Calculated properties

Calculations on In2GeTe6 in C2/c with r2SCAN+rVV10 shifted to the HSE06 gap yield a refractive index in the long-wavelength limit of 3.26, an optical permittivity ε_opt of 10.7, a n at 589 nm of 4.01, a long-wavelength Δn of 0.623, a double refraction for 589 nm light of 1.083 and a direct absorption edge (α = 1 μm⁻¹) of 1.42 eV.
Calculations on C38H34N6 in P-1 with r2SCAN+rVV10 shifted to the HSE06 gap yield a refractive index in the long-wavelength limit of 2.06, an optical permittivity ε_opt of 4.23, a n at 589 nm of 3.12, a long-wavelength Δn of 0.768, a double refraction for 589 nm light of 3.006 and a direct absorption edge (α = 1 μm⁻¹) of 2.02 eV.
With r2SCAN shifted to the HSE06 gap, we obtain for SrZrN2 in P4/nmm a refractive index in the long-wavelength limit of 2.44, an optical permittivity ε_opt of 5.96, a n at 589 nm of 2.63, a long-wavelength Δn of 0.140, a double refraction for 589 nm light of 0.072 and a direct absorption edge (α = 1 μm⁻¹) of 2.31 eV.
Calculations on AgCuHgF6 in P42nm with r2SCAN shifted to the HSE06 gap yield a refractive index in the long-wavelength limit of 3.11, an optical permittivity ε_opt of 9.65, a n at 589 nm of 1.07, a long-wavelength Δn of 0.605, a double refraction for 589 nm light of 0.240 and a direct absorption edge (α = 1 μm⁻¹) of 0.79 eV.
Calculations on Rb3BiPa2O9 in P-3m1 with r2SCAN shifted to the HSE06 gap yield a refractive index in the long-wavelength limit of 2.09, an optical permittivity ε_opt of 4.36, a n at 589 nm of 2.18, a long-wavelength Δn of 0.005, a double refraction for 589 nm light of 0.006 and a reciprocal dispersive power of 14.
With r2SCAN shifted to the HSE06 gap, we obtain for CuIrS2 in P21/m a refractive index in the long-wavelength limit of 3.13, an optical permittivity ε_opt of 9.81, a n at 589 nm of 3.79, a long-wavelength Δn of 0.117, a double refraction for 589 nm light of 0.249 and a direct absorption edge (α = 1 μm⁻¹) of 2.17 eV.
Calculations on Rb2KTl3F6 in C2/m with r2SCAN shifted to the HSE06 gap yield a refractive index in the long-wavelength limit of 1.74, an optical permittivity ε_opt of 3.01, a n at 589 nm of 1.78, a long-wavelength Δn of 0.037, a double refraction for 589 nm light of 0.048 and a reciprocal dispersive power of 26.
With r2SCAN shifted to the HSE06 gap, we obtain for Yb2(CN2)3 in R-3c a refractive index in the long-wavelength limit of 1.96, an optical permittivity ε_opt of 3.84, a n at 589 nm of 2.06, a long-wavelength Δn of 0.566, a double refraction for 589 nm light of 0.632 and a reciprocal dispersive power of 11.
With r2SCAN+U shifted to the HSE06 gap, we obtain for Na3NiIn2O6 in C2/m a refractive index in the long-wavelength limit of 2.02, an optical permittivity ε_opt of 4.10, a n at 589 nm of 2.20, a long-wavelength Δn of 0.275, a double refraction for 589 nm light of 0.435 and a direct absorption edge (α = 1 μm⁻¹) of 2.20 eV.
Calculations on GaSiSe3 in P-31m with r2SCAN+rVV10 shifted to the HSE06 gap yield a refractive index in the long-wavelength limit of 2.94, an optical permittivity ε_opt of 8.67, a n at 589 nm of 3.47, a long-wavelength Δn of 0.416, a double refraction for 589 nm light of 0.666 and a direct absorption edge (α = 1 μm⁻¹) of 2.20 eV.
Experimentally, CaWO4 (I41/a) has an electronic permittivity of 3.5 (single crystal, along c). Experimentally, CaWO4 (scheelite, I41/a) has a refractive index of 1.918 (at 589 nm) and a size of the birefringence of 0.017 (at 589 nm). Calculations on CaWO4 in P21/c with r2SCAN shifted to the HSE06 gap yield a refractive index in the long-wavelength limit of 2.23, an optical permittivity ε_opt of 4.96, a n at 589 nm of 2.34, a long-wavelength Δn of 0.120, a double refraction for 589 nm light of 0.123 and a direct absorption edge (α = 1 μm⁻¹) of 2.83 eV.
Calculations on Rb2TiAt6 in Fm-3m with r2SCAN shifted to the HSE06 gap+SOC yield a refractive index in the long-wavelength limit of 2.79, an optical permittivity ε_opt of 7.79, a n at 589 nm of 2.16, a direct absorption edge (α = 1 μm⁻¹) of 1.17 eV, a calculated absorption onset relative to the band gap of 0.06 eV and a direct absorption edge (α = 10 μm⁻¹) of 1.32 eV.